Calculated properties

Task: estimate the HSE06 hybrid DFT result for the (101) facet of intermetallic Mg₄GaSn [P4/mmm] (t_film = 15.2 Å) (remark: doubtful).
Answer: density of states within about 0.2 eV of the Fermi energy 0.309 states/eV per atom

Q: What does HSE06 hybrid DFT give for the (10-10) surface of Ti6MnP2 [P-62m] (5.9 Å film)?
A: The density of states within about 0.2 eV of the Fermi energy is 0.397 states/eV per atom, the spin polarisation near the Fermi level is -12.35 % and the highest spin moment of any atom is 1.908 Bohr magnetons.

Q: What does SCAN+rVV10 give for the (100) facet of As₂PPd₈ [C2/m] (t_film = 20.2 Å)?
A: The density of states within about 0.2 eV of the Fermi energy is 0.383 states/eV per atom.

Q: What does v2-sregTM give for the (110) facet of intermetallic HoNiBi [F4̄3m] (t_film = 4.5 Å)?
A: The density of states within about 0.2 eV of the Fermi energy is 1.281 states/eV per atom, the spin polarisation near the Fermi level is -80.50 % and the highest spin moment of any atom is 3.793 Bohr magnetons.

Task: estimate the TM result for the (100) facet of D022-Ni₃Ti (t_film = 7.1 Å).
Answer: density of states within about 0.2 eV of the Fermi energy 0.919 states/eV per atom

Task: estimate the HISS result for the (001) surface of Ti3SiC [Pnma] (5.9 Å film).
Answer: density of states within about 0.2 eV of the Fermi energy 0.614 states/eV per atom

Q: What does GGA-PBEsol give for the (110) facet of intermetallic NiCuZnAl [P4mm] (t_film = 6.1 Å) (remark: doubtful)?
A: The density of states within about 0.2 eV of the Fermi energy is 0.378 states/eV per atom.

Task: estimate the HSE06 hybrid DFT result for the (110) facet of intermetallic Rh₈Al [I4/mmm] (t_film = 5.7 Å).
Answer: density of states within about 0.2 eV of the Fermi energy 0.910 states/eV per atom

Task: estimate the SOGGA result for the (100) surface of TiSiSb [P4/nmm] (10.8 Å film).
Answer: density of states within about 0.2 eV of the Fermi energy 0.646 states/eV per atom

Task: estimate the GGA-PBEsol result for intermetallic Sc₅RuAu₄ [P4/mmm].
Answer: density of states within about 0.2 eV of the Fermi energy 0.668 states/eV per atom

Task: estimate the r2SCAN meta-GGA result for the (100) facet of intermetallic HfNb₂Sn [P2₁/m] (t_film = 8.5 Å).
Answer: density of states within about 0.2 eV of the Fermi energy 0.845 states/eV per atom

Task: estimate the r2SCAN+SOC result for the (100) facet of titanium indium antimonide (Ti₅In₂Sb) [I4/mmm] (t_film = 10.4 Å).
Answer: density of states within about 0.2 eV of the Fermi energy 0.913 states/eV per atom

Q: What does r2SCAN meta-GGA give for intermetallic La₃Rh₂In₃ [C2/m]?
A: The density of states within about 0.2 eV of the Fermi energy is 0.493 states/eV per atom.

Q: What does GGA-PBEsol give for the (010) facet of intermetallic TaNbNi₂Al₄ [Cm] (t_film = 9.4 Å)?
A: The density of states within about 0.2 eV of the Fermi energy is 0.746 states/eV per atom.

Q: What does GGA-PBEsol give for the (010) facet of intermetallic RhBi₂ [P1̄] (t_film = 12.8 Å)?
A: The density of states within about 0.2 eV of the Fermi energy is 0.509 states/eV per atom.

Q: What does r2SCAN+rVV10 give for intermetallic MgHf₂Ni₂ [P4/mbm]?
A: The density of states within about 0.2 eV of the Fermi energy is 0.658 states/eV per atom.